DFT results

compound; symmetry; system; functional; remark; result
Sn₂GeSi₃P₆; -; 2D form; DFT (PBEsol); -; "unit cell dimension a 3.633 Å; length of lattice vector b 10.95 Å; mean nearest-neighbour distance 2.330 Å; thickness between the outermost atoms 5.028 Å; average bond length from Ge to its 4 closest atoms 2.374 Å; average bond length from Sn to its 4 closest atoms 2.529 Å"
orthorhombic Hf₃CoPd₂Ge₃; Amm2; -; DFT-LDA; doubtful: it includes the strain energy of another functional's geometry; formation energy -0.77 eV atom⁻¹